* cubic CoF4In (P-43m), cell parameters taken from InTiF4: PBE net magnetization 0.67 Bohr magnetons per atom
* orthorhombic Co3Fe4Pt (Cmmm): WC net magnetization 2.13 Bohr magnetons per atom
* monoclinic CoFe3Ni3 (Cm): r2SCAN net magnetization 1.73 Bohr magnetons per atom
* tetragonal As2Fe2K (I4/mmm), uniaxial strain ∥ [110]: -1.5%: PBE net magnetization 0.35 Bohr magnetons per atom
* orthorhombic N3NbTiV (Imm2), uniaxial strain ∥ [100]: -1.5%: PBE net magnetization 0.10 Bohr magnetons per atom
* tetragonal CrN (I4/mmm), +2.4% equibiaxial strain in (100): PBEsol net magnetization 0.00 Bohr magnetons per atom
* hexagonal Co2Pd (P-6m2): PBE net magnetization 1.28 Bohr magnetons per atom
* rhombohedral C2CoNiO6 (R-3), -0.8% equibiaxial strain in (10-10): PBE net magnetization 0.10 Bohr magnetons per atom
* rhombohedral Co2MnPd2 (R3m), +1.2% equibiaxial strain in (0001): PBEsol (remark: doubtful) net magnetization 1.52 Bohr magnetons per atom
* cubic Fe4MnO8Zn (F-43m): r2SCAN net magnetization 1.07 Bohr magnetons per atom [expt.: Mn0.5Zn0.5Fe2O4 (alloy, spinel, Fd-3m): saturation moment per atom = 1 μB]
* CuCo2Ni (Pmm2): PBE net magnetization 0.98 Bohr magnetons per atom
* orthorhombic BaCaO6Ru2 (Imm2): r2SCAN net magnetization 0.40 Bohr magnetons per atom
* orthorhombic FeMnNi2 (Pmmm): LAK net magnetization 0.00 Bohr magnetons per atom
* cubic FeO3Y (Pm-3m): PBE net magnetization 0.52 Bohr magnetons per atom
* monoclinic CoFe3Pt8 (P2/m): PBEsol (remark: not the ground state) net magnetization 1.15 Bohr magnetons per atom
* tetragonal CdMnSb2 (P4/nmm): r2SCAN net magnetization 0.00 Bohr magnetons per atom
* orthorhombic CoCu2S4Sn (Fmm2), uniaxial strain ∥ [010]: +1%: PBEsol net magnetization 0.00 Bohr magnetons per atom
* monoclinic CoNi3O4 (P2/m): PBE+U net magnetization 0.12 Bohr magnetons per atom
* trigonal Co2Fe3Ni (P-3m1): LDA net magnetization 1.95 Bohr magnetons per atom
* orthorhombic O8Ti2VW (C222), +3.6% strain along [010], no Poisson relaxation: SCAN net magnetization 0.25 Bohr magnetons per atom
* orthorhombic AsCsNiO4 (Pna2_1): PBE+U net magnetization 0.29 Bohr magnetons per atom
* Rb2K4Co2O5 (P42/mnm): PBE+U net magnetization 0.00 Bohr magnetons per atom
* tetragonal CsCuN2V (P-4m2): PBEsol net magnetization 0.06 Bohr magnetons per atom
* AsMn2PSe6, ultrathin sheet: HSE03 net magnetization 0.80 Bohr magnetons per atom
* orthorhombic Hf2NbO8Ti (Cmm2): r2SCAN net magnetization 0.08 Bohr magnetons per atom
* tetragonal Fe4Ni7Pt5 (P-4m2): PBEsol net magnetization 1.17 Bohr magnetons per atom
* orthorhombic CoCuNb (Imma), +0.8% equibiaxial strain in (001): PBEsol net magnetization 0.11 Bohr magnetons per atom
* monoclinic CdMnS2 (Cm), uniaxial strain ∥ [100]: +0.8%: PBEsol net magnetization 1.25 Bohr magnetons per atom
* tetragonal Al5Co2MnNi2 (P4/mmm): PBEsol net magnetization 0.17 Bohr magnetons per atom
* Cr2MoO9 (P4/mmm): r2SCAN net magnetization 0.03 Bohr magnetons per atom
* rhombohedral MnMo3NbTa (R3m): PBE net magnetization 0.31 Bohr magnetons per atom
* cubic O3RuSr: WC net magnetization 0.28 Bohr magnetons per atom [expt.: O3RuSr (GdFeO3-type orthorhombic perovskite, Pnma): saturation moment per atom = 0.32 μB (approximate)]